DFT results

Q: What does ωB97M-V//r²SCAN+rVV10 give for the reaction [C2H2N3]* + Ru(tmm)(CO)3 → [C2H2N3]Ru(tmm)(CO)2* + CO (Ru(tmm)(CO)3 = tricarbonyl(trimethylenemethane)ruthenium) at a full inhibitor layer of 1,2,4-triazole (bound by triazole + OH* → C2H2N3* + H2O; 3.4 per nm²) on non-crystalline SiO2 with 4.1 surface OH groups per square nanometer (1.45 nm² cell) (remark: not checked against measurements; an unconfirmed saddle; one patch of a glass that a learned potential made; the slab has a lower form)?
A: The apparent activation energy relative to the separated reactants is 1.17 eV and the activation barrier relative to the adsorbed state is 1.81 eV.